Simulation summary

double perovskite Ca$_{2}$FeReO$_{6}$(0 1 0) surface, 5.5 Å film by vdW-DF2 → ionization potential (IP) 4.89 eV
YI$_{3}$, sheet by DFT (PBEsol) → ionization potential (IP) 6.49 eV
LaLuO$_{3}$(11-20) surface [P3m1, trigonal], 3.7 Å film by r2SCAN meta-GGA → mean nearest-neighbour (NN) spacing 2.151 angstrom, film thickness (nucleus to nucleus) 2.581 angstrom, shortest interatomic distance 2.110 angstrom
Y$_{3}$RhPd$_{2}$InSn$_{2}$ [Amm2, orthorhombic] by SevenNet-0 (machine-learned potential) (remark: doubtful: it relaxed to a cell whose proportions differ from the given one's by over 8%) → volume per atom 22.0 Å3/atom
ZrTi$_{5}$Ga$_{2}$C$_{2}$ [Amm2, orthorhombic] by HSE06 hybrid DFT → density of states N(E) averaged over approximately E$_{F}$ ± 0.4 eV 0.461 states/eV per atom, Ti$_{3}$GaC–Zr$_{3}$GaC mixing energy (Cmcm endmembers as reference) 16.18 meV atom⁻¹
HfPt2Se3Te3 [Cm], sheet, 2 layers by optB88-vdW (remark: doubtful) → electron affinity 4.66 eV
CaPtIn$_{5}$ [P4/mmm, tetragonal], point defect $\mathrm{Cd_{In}}$ (11-fold site), 1 in 20 by r2SCAN+SOC (remark: doubtful: it includes the strain energy of another functional's geometry) → substitution energy E$_{sub}$ 0.11 eV
Sn$_{2}$Sb$_{2}$Se$_{5}$ [P-3m1, trigonal] by r2SCAN+rVV10 → unit-cell parameter a 4.111 angstrom, cell parameter along the c axis 16.62 angstrom
WMoGe$_{4}$(1 1 0) surface [P4/mmm, tetragonal], 11.7 Å film by r2SCAN+SOC → density of states N(E) averaged over approximately E$_{F}$ ± 0.2 eV 0.568 states/eV per atom
YBO$_{2}$Se(1 0 0) surface [Cmc2$_{1}$, orthorhombic], 8.4 Å film by DFT (PBEsol) → surface energy γ 0.45 J/m^2
AlSeCl [P3m1, trigonal] by PET-MAD-S 1.6+D3(BJ) (machine-learned potential) → shear modulus (VRH average) 14.72 GPa, E$_{Hill}$ 37.27 GPa, elastic tensor component C$_{11}$ 75.88 GPa, elastic tensor component C$_{12}$ 24.83 GPa, elastic tensor component C$_{13}$ 5.43 GPa, elastic tensor component C$_{33}$ 37.59 GPa
Rh$_{3}$In(1 0 0) surface [I4/mmm, tetragonal], 3.9 Å film by r2SCAN+SOC → surface energy γ 1.85 J/m^2
Cs$_{2}$GeF$_{2}$Cl$_{4}$(1 0 0) surface [I4/mmm, tetragonal], 14.0 Å film by HSE06 hybrid DFT → ionization potential (IP) 7.67 eV
Ag$_{6}$SnSb [P4/mmm, tetragonal], point defect $\mathrm{Ga_{Sn}}$, 1 in 4 by BEEF-vdW (remark: doubtful: it includes the strain energy of another functional's geometry) → substitution energy E$_{sub}$ 0.11 eV
Ca$_{2}$AuGa(1 1 0) surface [P4/mmm, tetragonal], 10.1 Å film by DFT-LDA (remark: doubtful: it includes the strain energy of another functional's geometry) → surface energy γ 0.81 J/m^2
zinc-blende AlAs [F-43m], neutral Al vacancy, 54-atom cell, As-rich by r2SCAN meta-GGA (remark: doubtful) → ΔE$_{f}$ 3.20 eV
Ruddlesden-Popper Sr$_{3}$Fe$_{2}$O$_{6}$(1 0 1) surface [I4/mmm, tetragonal], 11.2 Å film by MS-PBEl (remark: not the ground state) → calculated band gap 0.00 eV
Ti$_{3}$Mn$_{8}$Ga [P3m1, trigonal], point defect $\mathrm{Zr_{Ti}}$ (next to 12 Mn and 4 Ti), 1 in 9 by DFT (PBEsol) → substitution energy E$_{sub}$ 0.46 eV
ZrCuSn(11-20) surface [P-6m2, hexagonal], 4.4 Å film by vdW-DF2 → calculated band gap 0.00 eV
Cs$_{2}$RbScF$_{6}$ [Fm-3m, cubic] by SevenNet-0 (machine-learned potential) → formation energy -3.29 eV/atom
FePd$_{2}$Au(1 1 0) surface [P4/mmm, tetragonal], 3.9 Å film by HSE06 hybrid DFT → density of states N(E) averaged over approximately E$_{F}$ ± 0.2 eV 0.382 states/eV per atom, spin polarization near E$_{F}$ -17.83 %
Hf$_{2}$WTiO$_{8}$ [Immm, orthorhombic] by r2SCAN meta-GGA → largest single-site spin moment (m$_{max}$) 0.938 μ_B
CoCuIn$_{2}$ [P4/mmm, tetragonal], point defect $\mathrm{V_{Co}}^{0}$, 32-atom cell, from the pure elements by PET-OMat-S (machine-learned potential) (remark: doubtful: it relaxed to a cell whose proportions differ from the given one's by over 8%) → ΔE$_{f}$ -0.54 eV
ilmenite CdSnO$_{3}$, point defect $\mathrm{V_{Cd}}^{0}$, 40-atom cell, from the pure elements by AM05 (remark: doubtful: it includes the strain energy of another functional's geometry) → ΔE$_{f}$ 5.62 eV
Y$_{8}$P$_{3}$Te$_{4}$Se [R-3m, rhombohedral] by optB88-vdW → density of states N(E) averaged over approximately E$_{F}$ ± 0.4 eV 0.379 states/eV per atom
SrScAgTe$_{3}$(0 0 1) surface [P2$_{1}$/m, monoclinic], 9.5 Å film by AM05 → calculated band gap 0.96 eV
La$_{6}$RhCo [R-3, rhombohedral] by DFT (PBEsol) → volume per atom 31.9 Å3/atom
FrK2As [Fm-3m], Ba substituting for K, 1 in 16 by DFT (PBEsol) (remark: doubtful: the k-mesh, or the interpolation on it, may be too coarse) → substitution energy E$_{sub}$ -0.21 eV
Zr$_{2}$TaS$_{6}$ [C2/m, monoclinic] by SevenNet-0 (machine-learned potential) (remark: doubtful: it includes the strain energy of another functional's geometry) → formation energy -1.32 eV/atom
Sc$_{6}$In$_{2}$O(1 1 1) surface [Fm-3m, cubic], 10.3 Å film by DFT-LDA → calculated band gap 0.00 eV
ZrTeSe$_{4}$ [C2/m, monoclinic], sheet, 2 layers by r2SCAN+rVV10 → calculated minimum direct band gap 1.025 eV
C40 CrSi2 [P6222], Ca substituting for Cr, 1 in 9 by HSE06 hybrid DFT (remark: doubtful: the moment doesn't fit the electron count, so bands are partly filled on this k-mesh) → calculated energy of the lowest unoccupied state relative to the highest occupied state 0.000 eV, net spin magnetic moment per cell 1.75 μ_B, largest single-site spin moment (m$_{max}$) 0.928 μ_B